Simulation summary

Within LAK on r2SCAN geometries, an O atom (bonded to 2 Ga and 1 Zn; 3.04 Å from the defect) at an O vacancy (charge +2; the missing O was bonded to 1 In, 1 Ga and 1 Zn; nearest metals Ga at 2.1 Å, Zn at 2.1 Å, In at 2.5 Å, Ga at 3.0 Å and Zn at 3.4 Å) in amorphous-phase InGaZnO4 (remark: such values missed their lab check; a learned potential made the glass) is found to have a quadrupole coupling C_Q of ¹⁷O of 4.64 MHz.